Simulation summary

1. reaction SiHF* → SiH* + F* on Si-terminated ZrSi2(021) (axes c < a < b): rev-vdW-DF2 (remark: the barrier may be too low, as DFT didn't follow the whole path) d(F–Si) at the transition state for the bond being cleaved 2.19 Å, imaginary frequency of the transition state (magnitude, rigid slab) 136 cm⁻¹, net adsorbate charge at the transition state from Bader analysis -0.60 e, ZPVE correction to the forward barrier height -0.04 eV